Calculations on AgZnInSe$_3$ (Cm) with HSE yield a theoretical E$_g$ of 0.92 eV.
With HSE12s, we obtain for a (010)-oriented surface of PdCo$_3$SiGe$_3$ (Cm) (3.6 Å film) a theoretical E$_g$ of 0.00 eV.
With HSE, we obtain for Mg4RhNi (P4/mmm) a theoretical E$_g$ of 0.00 eV.
Calculations on a (110)-cut slab of AuCu$_2$Zn (about 9 Å thick ({101} on the underlying tetragonal axes), with Hg for the outermost Au) with DFT-LDA yield a theoretical E$_g$ of 0.00 eV.
With HSE, we obtain for a (100)-oriented surface of CaSc$_2$Zn$_9$ (C2/m) (4.3 Å film) a theoretical E$_g$ of 0.00 eV.
With r2SCAN+SOC, we obtain for Ti4Ru5Al (P4/mmm) a theoretical E$_g$ of 0.00 eV.
Calculations on K4Pt2Te3Se (Cm) with PBE0 yield a theoretical E$_g$ of 2.35 eV.
Calculations on a (010)-oriented surface of SrAu$_2$SnSe$_4$ (I222) (11.8 Å film) with HSE yield a theoretical E$_g$ of 1.92 eV.
With r2SCAN+SOC, we obtain for Sc$_4$SbTe$_2$S$_2$ (C2/m) a theoretical E$_g$ of 0.00 eV.
Calculations on a (110)-oriented surface of Y$_2$CoAl (P4/mmm) (9.6 Å film) with HSE yield a theoretical E$_g$ of 0.00 eV.
With r²SCAN, we obtain for MgSnPAs (Cc) a theoretical E$_g$ of 1.34 eV.
With N12-SX, we obtain for a (100)-oriented surface of AgCu$_2$PSe$_4$ (I$\bar{4}$2m) (14.3 Å film) a theoretical E$_g$ of 1.79 eV.